We ran r2SCAN+rVV10 on Mg2BH4F3 in R-3, No. 148 (orbitals: B F H Mg) and found that its proportion of magnesium s states at the bottom of the conduction band of a free-standing single layer is 74 %.